With an optimally tuned hybrid (PBE-based), we obtain for SnCdTeO6 (space group P312) a tuned short-range Fock exchange fraction α of 25.0 % and a position variance ⟨r²⟩ − ⟨r⟩² of the tuning Wannier function of 0.87 Å². With an optimally tuned hybrid (PBE-based), we obtain for demicheleite-(Cl) (BiSCl) (space group Pnma) a tuned short-range Fock exchange fraction α of 21.0 % and a position variance ⟨r²⟩ − ⟨r⟩² of the tuning Wannier function of 3.55 Å². With an optimally tuned hybrid (PBE-based), we obtain for WHg2O4 (space group C2/c) a tuned short-range Fock exchange fraction α of 37.3 % and a position variance ⟨r²⟩ − ⟨r⟩² of the tuning Wannier function of 2.80 Å². Calculations on WLiRbO4 (space group I-4) with an optimally tuned hybrid (PBE-based) yield a tuned short-range Fock exchange fraction α of 31.0 % and a position variance ⟨r²⟩ − ⟨r⟩² of the tuning Wannier function of 3.12 Å².